Computed values

crystal  symmetry  method  Hill shear modulus [GPa]  Young's modulus E in the Hill approximation [GPa]  second-order elastic constant C11 [GPa]  second-order elastic constant C12 [GPa]  second-order elastic constant C13 [GPa]  second-order elastic constant C33 [GPa]
Ti4CrN5  I4/m  SevenNet-l3i5 (machine-learned potential)  110.1  288.5  423.6  174.0  161.0  448.0